the transition state of the gas-phase ligand exchange GeCl2(CH3)2 + Al(CH3)3 → GeCl(CH3)3 + Al(CH3)2Cl, singlet path by ωB97X-D3(BJ) => d(Al–Cl) of the forming bond 2.33 Å, Mayer bond index for the forming Al-Cl bond 0.55
intermediate of the gas-phase ligand exchange Al(CH3)2Cl + Al(N(CH3)2)3 → Al(N(CH3)2)(CH3)2 + Al(N(CH3)2)2Cl, singlet state, old and new bonds both present by ωB97X-D3(BJ) => distance between the Al and Cl atoms that become bonded in the reaction 2.29 Å, Mayer bond order of the Al–Cl bond formed in the reaction 0.64